First-principles data

compound & space group & functional & result \\
\hline
AcAuSn intermetallic & P6$_3$mc & DFT-r2SCAN & formation energy per atom -0.94 eV per atom \\
GdCuGa intermetallic & Pnma & DFT-r2SCAN & elastic shear modulus 41 GPa; Young's modulus (Y) 105 GPa \\
Li3AgO2 & Ibam & r2SCANh & total magnetic moment per atom 0.00 μB per atom \\
Sr2ZnO2Br2 & P-3m1 & HSEsol & calculated smallest direct gap 3.10 eV; calculated density 3.94 g/cc; formation energy ΔE$_{cp}$ relative to the most competing phases 217 meV/atom \\